With HISS, we obtain for SrAg2Te2(11-20) in P-3m1 (slab thickness = 9.3 Å) a conduction band minimum below the vacuum level of 2.80 eV.
With r2SCAN meta-GGA, we obtain for an isolated sheet of Pb2CdO2I2 a conduction band minimum below the vacuum level of 2.92 eV.
Calculations on the (010) surface of CaAuBiSe3 in P21/m (6.0 Å film) with HLE17 yield a conduction band minimum below the vacuum level of 4.06 eV.
Calculations on Na3Ba3PBi2(10-10) in P-62m (slab thickness = 21.7 Å) with HISS yield a conduction band minimum below the vacuum level of 2.32 eV.
Calculations on LuAgTe2(100) in P-421m (slab thickness = 10.3 Å) with AM05 yield a conduction band minimum below the vacuum level of 4.47 eV.
With DFT (PBEsol), we obtain for the (110) surface of Ga2AsBi in I-42d (19.1 Å film) a conduction band minimum below the vacuum level of 4.21 eV.
Calculations on LiCNS(010) in Pnma (slab thickness = 9.1 Å) with N12-SX yield a conduction band minimum below the vacuum level of 1.59 eV.
With N12-SX, we obtain for Mg2Nb2O7(010) in C2/m (slab thickness = 8.7 Å) a conduction band minimum below the vacuum level of 2.61 eV.
With DFT (PBEsol), we obtain for B2 KF(110) (slab thickness = 11.2 Å) a conduction band minimum below the vacuum level of 0.69 eV.
With HSE06 hybrid DFT, we obtain for the (010) surface of In2ZrTe3 in C2/m (6.4 Å film) a conduction band minimum below the vacuum level of 4.18 eV.
With r2SCAN meta-GGA, we obtain for ordered Mg0.5Cd0.5S(010) in Cm (slab thickness = 8.1 Å) a conduction band minimum below the vacuum level of 3.60 eV.
With HSE06 hybrid DFT, we obtain for Ga5AlP4As2(010) in Cm (slab thickness = 11.7 Å) a conduction band minimum below the vacuum level of 4.01 eV.
Calculations on KGaH2(001) in Cmcm (slab thickness = 18.0 Å) with DFT (PBEsol) yield a conduction band minimum below the vacuum level of 2.72 eV.
With r2SCAN meta-GGA, we obtain for MnFe2F8(101) in I-42m (slab thickness = 8.7 Å) (remark: not the ground state) a conduction band minimum below the vacuum level of 7.36 eV.
Calculations on Ag2InBS4(100) in I-4 (slab thickness = 11.1 Å) with HSE06 hybrid DFT yield a conduction band minimum below the vacuum level of 3.42 eV.
With r2SCAN meta-GGA, we obtain for CsNaPo(100) in P4/nmm (slab thickness = 10.7 Å) a conduction band minimum below the vacuum level of 1.75 eV.
With DFT (PBEsol), we obtain for the (100) surface of TaWO4 in Pmn21 (5.5 Å film) a conduction band minimum below the vacuum level of 3.92 eV.
With HSE06 hybrid DFT, we obtain for ordered Cs0.2Rb0.8I(11-20) in R-3m (slab thickness = 5.2 Å) a conduction band minimum below the vacuum level of 1.50 eV.
Calculations on the (11-20) surface of SnHgS2 in P-3m1 (7.3 Å film) with TM yield a conduction band minimum below the vacuum level of 3.94 eV.
With HSE06+SOC, we obtain for the neutral selenium vacancy (V_Se) (next to 3 Mo) in a sheet of NbMo2Se6 (calculated in a cell of 27 atoms) (remark: doubtful) a conduction band minimum below the vacuum level of 5.17 eV.
Calculations on EuOF(0001) in R-3m (slab thickness = 12.8 Å) with r2SCAN meta-GGA yield a conduction band minimum below the vacuum level of 5.71 eV.
With r2SCAN meta-GGA, we obtain for the (11-20) surface of InAl3PAs3 in R3m (8.1 Å film) a conduction band minimum below the vacuum level of 4.03 eV.
Calculations on Sr2Ca2SbBiO(100) in I4mm (slab thickness = 9.5 Å) with HSE06 hybrid DFT yield a conduction band minimum below the vacuum level of 2.42 eV.
Calculations on the (10-10) surface of Ag2Cr2TiSe6 in P-31m (10.8 Å film) with HSE06 hybrid DFT (remark: doubtful) yield a conduction band minimum below the vacuum level of 4.80 eV.
With vdW-DF-cx, we obtain for Y4N2STe2(110) in C2/m (slab thickness = 11.1 Å) a conduction band minimum below the vacuum level of 3.13 eV.
Calculations on SrCaMgAsSb(100) in Cmc21 (slab thickness = 9.0 Å) with DFT (PBEsol) yield a conduction band minimum below the vacuum level of 3.06 eV.
With r2SCAN meta-GGA, we obtain for Rb2MgClBr3(100) in Immm (slab thickness = 5.0 Å) a conduction band minimum below the vacuum level of 1.55 eV.
With HSE06 hybrid DFT, we obtain for CsPbBr3(100) in Cmcm (slab thickness = 6.7 Å) a conduction band minimum below the vacuum level of 2.64 eV.
Calculations on CsAcS2(11-20) in R3m (slab thickness = 4.4 Å) with HSE06 hybrid DFT yield a conduction band minimum below the vacuum level of 1.68 eV.
With r2SCAN meta-GGA, we obtain for the (010) surface of CdZnO2 in Pna21 (6.9 Å film) a conduction band minimum below the vacuum level of 4.75 eV.
Calculations on the (001) surface of K2Pd3Te4 in Fmmm (20.2 Å film) with r2SCAN meta-GGA yield a conduction band minimum below the vacuum level of 3.17 eV.
Calculations on GaAl2PSb2(100) in Imm2 (slab thickness = 8.4 Å) with HSE06 hybrid DFT yield a conduction band minimum below the vacuum level of 3.94 eV.